Simulation summary

compound  method  remark  harmonic heat capacity (100 K) [J/(g K)]  harmonic heat capacity (150 K) [J/(g K)]  harmonic heat capacity (200 K) [J/(g K)]  harmonic heat capacity (250 K) [J/(g K)]  harmonic heat capacity (300 K) [J/(g K)]  harmonic heat capacity (400 K) [J/(g K)]
a-La$_{2}$O$_{3}$–TiO$_{2}$–HfO$_{2}$ (25.8 mol% La$_{2}$O$_{3}$, 40.3 mol% TiO$_{2}$, 34 mol% HfO$_{2}$)  r2SCAN+rVV10  a learned potential made the glass  0.161  0.236  0.293  0.334  0.364  0.401